Within HSE06, MgZn5STe5 (Pm) is found to have a formation energy from the elements of -0.7 eV atom⁻¹. Within PET-MAD-S 1.6 (machine-learned potential), ordered Ga₀.₅Al₀.₅As₀.₅Sb₀.₅ (R3m) (remark: without LO-TO splitting) is found to have a highest optical phonon frequency at Γ of 366 1/cm. Within HSE06, the (112̄0) surface of LiLuTe₂ (R3̄m) (6.3 Å film) is found to have a theoretical electronic band gap of 1.5 eV. The (110) surface of TiPdNiSn (F4̄3m) (6.6 Å film) was studied in WC, where its electronic density of states near the Fermi level (within about 0.2 eV) equals 0.957 states/eV per atom. The (110) surface of NbRhAu (I4mm) (7.1 Å film) was studied in LDA, where its electronic density of states near the Fermi level (within about 0.2 eV) equals 0.803 states/eV per atom. Within HSE06, a thin (112̄0)-oriented layer of AuSnAs (about 8 Å thick (on the ordered crystal's own axes)) is found to have an electronic density of states near the Fermi level (within about 0.2 eV) of 0.375 states/eV per atom. A neutral In interstitial in InAl3P4 (Cm) (48-atom cell) was studied in LDA, where its theoretical largest spacing between adjacent energy levels near the Fermi level equals 1.026 eV and its theoretical highest occupied to lowest unoccupied eigenvalue gap equals 0.000 eV. The (100) surface of RbMgBi (P4/nmm) (4.9 Å film) was studied in HSE06, where its electron affinity (EA) equals 1.9 eV.